Computed values

* BiSbS$_{3}$, 2D slab, both in-plane lattice constants changed by +0.8%: PBE computed lowest direct bandgap 1.224 eV